HSE06-D3(BJ)//r²SCAN+rVV10 gives an inhibitor layer of 3-hexyne (bound by hexyne + H* → C6H11*) on amorphous SiO₂ with 4.1 OH per 100 Å² of surface (surface cell area 1.45 nm²) (remark: r2SCAN+rVV10 missed its lab check on layers' densities and losses; one patch of a glass that a learned potential made; the slab has a lower form; this layer may not form) a saturation coverage (until sites run out or further molecules gain over 0.7 eV less than the first) of 3.4 molecules per nm².
rev-vdW-DF2//r²SCAN+rVV10 predicts that an inhibitor layer of 1,3-diisopropylimidazol-2-ylidene (bound by IiPr → IiPr*) on amorphous Al2O3 with 7.2 OH per nm² (1.11 nm² cell) (remark: r2SCAN+rVV10 missed its lab check on layers' densities and losses; one more molecule would fit; one patch of a glass that a learned potential made; the slab has a lower form) has a saturation coverage (until sites run out or further molecules gain over 0.5 eV less than the first) of 0.9 molecules per nm².
rev-vdW-DF2//r²SCAN+rVV10 predicts that an inhibitor layer of butylamine (bound by BuNH2 → C4H10N* + ½ H2) on pristine W(110) (surface cell area 1.48 nm²) (remark: r2SCAN+rVV10 missed its lab check on layers' densities and losses; this form may be reached only by further steps) has a saturation coverage (until sites run out or further molecules gain over 1.1 eV less than the first) of 6.1 molecules per nm².
RPBE//r²SCAN+rVV10 predicts that an inhibitor layer of pinacolborane (bound by HBpin → BC6H12O2* + ½ H2) on pristine Cu(111) (surface cell area 1.48 nm²) (remark: r2SCAN+rVV10 missed its lab check on layers' densities and losses) has a saturation coverage (until sites run out or further molecules gain over 0.5 eV less than the first) of 2.0 molecules per nm².
RPBE//r²SCAN+rVV10 gives an inhibitor layer of diethyl disulfide (bound by Et2S2 → 2 C2H5S*) on pristine TiN(100) (surface cell area 1.78 nm²) (remark: r2SCAN+rVV10 missed its lab check on layers' densities and losses; its electronic state is in doubt) a saturation coverage (until sites run out or further molecules gain over 1.3 eV less than the first) of 2.8 molecules per nm².
r²SCAN+rVV10 gives an inhibitor layer of aniline (bound by aniline + NH2* → C6H6N* + NH3) on aminated monoclinic HfO₂(001) surface with 3.8 NH₂ and 3.8 OH groups per nm² (all in bridging sites) (surface cell area 1.06 nm²) (remark: this method missed its lab check on layers' densities and losses; the slab has a lower form) a saturation coverage (until sites run out or further molecules gain over 0.5 eV less than the first) of 3.8 molecules per nm².
optB88-vdW//r²SCAN+rVV10 gives an inhibitor layer of acetylacetone (enol) (bound by Hacac + OH* → C5H7O2* + H2O) on hydroxylated m-ZrO₂(1̄11) surface (4.5 bridging OH/nm²) (surface cell area 1.33 nm²) (remark: r2SCAN+rVV10 missed its lab check on layers' densities and losses) a saturation coverage (until sites run out or further molecules gain over 1.0 eV less than the first) of 3.0 molecules per nm².
r²SCAN+rVV10 gives an inhibitor layer of (dimethylamino)trimethylsilane (bound by SiMe3(NMe2) → SiC3H9* + C2H6N*) on Mo(110), with half a layer of O in threefold hollows (2×1) (1.82 nm² cell) (remark: this method missed its lab check on layers' densities and losses; sensitive to the site) a saturation coverage (until sites run out or further molecules gain over 0.6 eV less than the first) of 1.1 molecules per nm².
ωB97M-V//r²SCAN+rVV10 predicts that an inhibitor layer of (dimethylamino)trimethylsilane (bound by SiMe3(NMe2) → SiC3H9* + C2H6N*, opening a bond of the surface) on amorphous Si3N4 with 4.3 F and 4.3 NH per nm² (1.16 nm² cell) (remark: r2SCAN+rVV10 missed its lab check on layers' densities and losses; another form might fill its gaps; one patch of a glass that a learned potential made; the slab has a lower form; this layer may not form) has a saturation coverage (until sites run out or further molecules gain over 0.6 eV less than the first) of 0.9 molecules per nm².
r²SCAN+rVV10 gives an inhibitor layer of (dimethylamino)trimethylsilane (bound by SiMe3(NMe2) → SiC5H14N* + ½ H2) on pristine Ru(0001) (surface cell area 1.57 nm²) (remark: this method missed its lab check on layers' densities and losses) a saturation coverage (until sites run out or further molecules gain over 1.1 eV less than the first) of 1.9 molecules per nm².
rev-vdW-DF2//r²SCAN+rVV10 gives an inhibitor layer of butanethiol (bound by BuSH + OH* → C4H9S* + H2O) on disordered RuO2 layer on Ru(0001), with 3.8 OH per nm² (a model of ruthenium's native oxide) (1.57 nm² cell) (remark: r2SCAN+rVV10 missed its lab check on layers' densities and losses; its electronic state is in doubt; one patch of a glass that a learned potential made; sensitive to the site) a saturation coverage (until sites run out or further molecules gain over 1.0 eV less than the first) of 3.8 molecules per nm².
rev-vdW-DF2//r²SCAN+rVV10 predicts that an inhibitor layer of (dimethylamino)trimethylsilane (bound by SiMe3(NMe2) + H* → SiC3H9* + C2H7N) on wurtzite-type CoO(0001) surface with a bridging OH coverage of 5.7 nm⁻² (model of the native oxide of Co) (surface cell area 1.40 nm²) (remark: r2SCAN+rVV10 missed its lab check on layers' densities and losses; this layer may not form; this method nearly closes the oxide's gap) has a saturation coverage (until sites run out or further molecules gain over 0.5 eV less than the first) of 2.8 molecules per nm².
HSE06-D3(BJ)//r²SCAN+rVV10 gives an inhibitor layer of acetylacetone (enol) (bound by Hacac + OH* → C5H7O2* + H2O) on amorphous TiO₂ with 4.1 OH per 100 Å² of surface (surface cell area 1.46 nm²) (remark: r2SCAN+rVV10 missed its lab check on layers' densities and losses; one patch of a glass that a learned potential made; sensitive to the site) a saturation coverage (until sites run out or further molecules gain over 1.0 eV less than the first) of 2.0 molecules per nm².
ωB97M-V//r²SCAN+rVV10 predicts that an inhibitor layer of bis(dimethylamino)dimethylsilane (bound by SiMe2(NMe2)2 + 2 H* → SiC4H13N* + C2H7N) on OH-terminated a-WO₃ (4.1 OH/nm²) as a model for tungsten native oxide (surface cell area 1.46 nm²) (remark: r2SCAN+rVV10 missed its lab check on layers' densities and losses; one patch of a glass that a learned potential made; the first product reacted further) has a saturation coverage (until sites run out or further molecules gain over 1.1 eV less than the first) of 2.0 molecules per nm².